{"compound": "CaAl2Bi2", "space_group": "P63/mmc", "method": "HSE", "average volume per atom [Å³/atom]": 30.3}